r2SCAN run on orthorhombic Co2SnP (space group Pmmn) finished: density of states at the Fermi energy including spin-orbit interaction = 0.42 per eV per atom
r2SCAN run on orthorhombic ordered Hf0.5Zr0.5B2 (space group Immm) finished: Fermi-level DOS projected onto Hf 5d orbitals (per eV per Hf atom) = 0.19, Fermi-level DOS projected onto Zr 4d orbitals (per eV per Zr atom) = 0.21, Fermi-level DOS projected onto B 2p orbitals (per eV per B atom) = 0.036
r2SCAN+rVV10 run on CuGa3As2Te2 (space group P-4m2) finished: modulus of rigidity (G) = 35.8 GPa, modulus of elasticity = 90.8 GPa, Poisson's ratio (μ) = 0.27, ρ = 5.71 g cm⁻³, bulk modulus = 65.7 GPa, universal anisotropy index (5G_V/GR + KV/KR − 6) = 0.50
r2SCAN run on orthorhombic Y6RuZn5 (space group Cmmm) finished: avg. Bader vol. (Y) = 17.0 Å^3, avg. Bader vol. (Ru) = 31.3 Å^3, avg. Bader vol. (Zn) = 26.2 Å^3
r2SCAN+rVV10 run on rhombohedral PaHTeBr (space group R3m) finished: average interband contribution to Im(ε) in the 800–2500 nm range = 1.9
HSE06 run on triclinic RbAg2TeBr8 (space group P-1) finished: calculated minimum direct energy gap = 0.52 eV, calculated Eg^SOC = 0.32 eV
r2SCAN run on trigonal Sc2Pd4Sn3 (space group P-3m1) finished: hyperbolic bandwidth = 0.00 eV, average interband contribution to Im(ε) in the 800–2500 nm range = 45
r2SCAN run on orthorhombic CuSbS (space group Pmn21) finished: enthalpy of formation = -0.14 eV/atom
r2SCAN run on orthorhombic Y3Cu2Ga9 (space group Immm) finished: Drude plasma energy ħΩ_p = 4.24 eV, root-mean-square Fermi velocity = 5.75 ×10⁵ m/s, ρ0 × λ = 17.0 ×10⁻¹⁶ Ω m², minimum plasma frequency = 3.57 eV, maximum plasma frequency = 4.55 eV, best-axis ρλ = 15.2 ×10⁻¹⁶ Ω m²
r2SCAN run on rhombohedral Ti6WIn (space group R-3m) finished: Bader partial charge averaged over Ti sites = 0.74 e, Bader partial charge averaged over W sites = -2.73 e, Bader partial charge averaged over In sites = -1.70 e
r2SCAN run on rhombohedral Li4Y3USe8 (space group R-3m) finished: separation of the two highest valence bands in the VBM spin channel = 0.00 eV
HSE06 run on monoclinic Ba2CuMgCr2F14 (space group C2/c) finished: calculated energy gap = 4.43 eV
r2SCAN run on rhombohedral Zr6CBi (space group R-3) finished: electric field gradient Vzz at Bi = 16.5 ×10²¹ V/m², asymmetry parameter η of the Bi EFG tensor = 0.00, magnitude of the Bi quadrupole coupling constant = 169 MHz, highest ν_NQR(Bi) = 28.1 MHz
r2SCAN run on ScZr2Ru5B2 (space group P4/mbm) finished: average interband contribution to Im(ε) in the 800–2500 nm range = 41
r2SCAN run on rhombohedral YNiSi2 (space group R-3m) (remark: metallic, and in good metals electrons carry most of the heat) finished: κel at 300 K from the Wiedemann–Franz relation = 51 W/m-K, B/G = 1.74, longitudinal acoustic velocity = 6.61 km/s, speed of sound (transverse waves) = 3.77 km/s, Debye-averaged speed of sound = 4.18 km/s, Debye temperature (ΘD) = 490 K, theoretical minimum κL = 1.2 W/m-K
r2SCAN run on monoclinic Ba2Ag5CmS6 (space group C2/m) finished: formation energy relative to the convex hull = 0.0 meV atom⁻¹, cohesive energy of the solid = 4.07 eV/atom, ρ = 6.32 g cm⁻³, net magnetic moment = 0.00 μB per formula unit, formation enthalpy with spin-orbit coupling = -1.215 eV/atom
r2SCAN run on NaMg3(HAsO4)2(AsO4) (space group C2/c) finished: number of 2p electrons per oxygen atom in filled states = 5.1, occupied O 2p band center relative to the valence band maximum = -2.29 eV
r2SCAN+U run on monoclinic Rb8Ni3O8 (space group C2/m) finished: separation of the two highest valence bands in the VBM spin channel = 0.02 eV
r2SCAN run on monoclinic Gd2GeO5 (space group C2/c) finished: stiffness coefficient c46 = 13.6 GPa
r2SCAN+U run on triclinic BiNiO(AsO4) (space group P-1) finished: net magnetization = 0.00 μB/atom
r2SCAN run on SrCaAgIn (space group F-43m) finished: ε1 at 633 nm = -0.10, imaginary part of the dielectric function at 633 nm = 7.0
r2SCAN run on rhombohedral EuNpP2 (space group R-3m) finished: Bader partial charge averaged over Eu sites = 1.50 e, Bader partial charge averaged over Np sites = 1.70 e, Bader partial charge averaged over P sites = -1.60 e
r2SCAN run on orthorhombic TiTa5 (space group Cmmm) (remark: metallic, and in good metals electrons carry most of the heat) finished: B/G = 3.15, longitudinal acoustic velocity = 4.16 km/s, speed of sound (transverse waves) = 1.97 km/s, Debye-averaged speed of sound = 2.21 km/s, Debye temperature (ΘD) = 252 K, theoretical minimum κL = 0.66 W/m-K
r2SCAN run on tetragonal ScZrCu2 (space group P4/mmm) finished: electric field gradient Vzz at Sc = -1.03 ×10²¹ V/m², asymmetry parameter η of the Sc EFG tensor = 0.00, magnitude of the Sc quadrupole coupling constant = 5.45 MHz, highest ν_NQR(Sc) = 1.17 MHz, electric field gradient Vzz at Zr = 2.43 ×10²¹ V/m², asymmetry parameter η of the Zr EFG tensor = 0.00